{"formula": "SnGeSi4", "sg": "No. 156", "xc": "GFN1-xTB (tight binding)", "remark": "without LO-TO splitting", "highest phonon wavenumber at q = 0 (without LO–TO splitting) [cm⁻¹]": 473}